Simulation summary

| crystal | symmetry | case | functional | remark | result |
|---|---|---|---|---|---|
| La6Sb2AsSe3 | C2/m | 121Sb Mössbauer spectrum | r2SCAN+rVV10 | - | Sb isomer shift relative to InSb 1.17 mm/s; e²qQ for Sb -0.67 mm/s; EFG tensor eigenvalue Vzz for Sb 1.52 ×10²¹ V/m²; EFG asymmetry parameter η at the Sb site 0.10 |
| Cu2Si | Cmmm | - | r²SCAN | metallic, and in good metals electrons carry most of the heat | Pugh's ratio B/G 3.29; vl 5.49 km/s; transverse sound velocity 2.55 km/s; average elastic wave velocity vm 2.88 km/s; Debye characteristic temperature 375 K; glass limit of κ_lat 1.1 W/mK |
| Y4TaN5 | I4 | - | r²SCAN | - | modulus of rigidity (G) 130 GPa; Young modulus 309 GPa; Poisson ratio 0.19; mass density 7.36 g/cm³; modulus of hydrostatic compression 164 GPa; universal anisotropy index A^U 0.14 |
| strontium silver scandium telluride SrAgScTe3 | P2_1/m | - | r2SCAN+rVV10 | - | electron density-of-states effective mass 0.70 m_0; Nc at 300 K 1.5e+19 cm^-3; ΔE to next CB 0.23 eV; effective mass (holes) 0.42 m_0; hole density-of-states effective mass 0.61 m_0; effective density of states in the valence band at 300 K 1.2e+19 cm^-3 |
| Sr-Ir-In-Sn compound Sr2Ir3InSn4 | P-4m2 | - | r²SCAN | - | reflectance at a wavelength of 450 nm 40 %; reflectance at a wavelength of 550 nm 55 %; reflectance at a wavelength of 633 nm 52 %; reflectance at a wavelength of 650 nm 51 % |
| CoMnGaO4 | P4122 | - | HSE | - | calculated energy gap 3.28 eV |
| calcium lanthanum molybdenum oxide Ca2LaMoO6 | P2_1/c | - | r2SCAN+U | - | pressure derivative of the band gap -3.8 meV/GPa; calculated dE_g/d ln V 0.51 eV; calculated direct band gap deformation potential ∂Eg,dir/∂ln V 0.49 eV; d ln μ/d ln V of the magnetic moment μ 0.36; modulus of hydrostatic compression 133 GPa |
| Y-Mg-Pt compound YMg4Pt15 | P4/mmm | - | r²SCAN | - | ε1 at 633 nm -0.42; imaginary part of the relative permittivity at 633 nm 25 |